AM05 run on HCoOCl in P63mc, ↑↑ spin arrangement finished: magnetic moment = 0.75 μB/atom
HSE06@PBE run on dilithium metasilicate in Cmc21, under uniaxial strain of +1.2% in the [010] direction finished: calculated lowest direct bandgap = 7.370 eV
PBEsol run on Ba-Co-Zn-Al compound BaCoZnAl in R3m finished: electronic density of states near the Fermi level (within about 0.2 eV) = 0.769 states/eV per atom, average vF = 3.259 10⁵ m/s
r2SCAN run on Cr6AlSi in P4/mmm (remark: doubtful) finished: calculated band gap = 0.00 eV